First-principles data

| Compound | Symmetry | Theory | Average volume per atom [Å3/atom] |
|---|---|---|---|
| C4HfTi3 | Cmmm, #65 | DFT-r2SCAN | 10.8 |
| rubidium hexafluorobismuthate (RbBiF6) | R-3, #148 | DFT-r2SCAN | 26.3 |
| GeIrS | P21/c, #14 | DFT-PBE | 16.9 |
| Zn(OH)2·H2O | P21, #4 | r2SCAN+rVV10 | 7.3 |